vapor-phase abstraction reaction of ScCl₃ with hydrogen atoms producing ScCl₂ and HCl by ωB97X-D3(BJ) → Hirshfeld stockholder charge on the first product's scandium atom 0.66 e, H-Cl bond length in the second product (bond formed by the reaction) 1.28 angstrom, MBO of the newly formed H–Cl bond in product 2 0.99